{"compound": "TaCr5N6", "space_group": "Cm", "system": "NSP calculation", "method": "r2SCAN", "calculated energy gap [eV]": 0.0}
{"compound": "NbCrAlC", "space_group": "P6_3mc", "method": "PET-OMat-S (machine-learned potential)", "lowest zone-center optical phonon frequency (negative if imaginary) [cm⁻¹]": 85.90}
{"compound": "Mo3C2", "space_group": "Pnma", "method": "r2SCAN", "density of states within about 0.4 eV of the Fermi energy [states/eV per atom]": 0.430}
{"compound": "ordered Sn0.625Ge0.375", "space_group": "P-43m", "system": "biaxial ε∥ = +1.2%, (001) plane", "method": "MACE-MPA-0 (machine-learned potential)", "volume per atom [Å³/atom]": 31}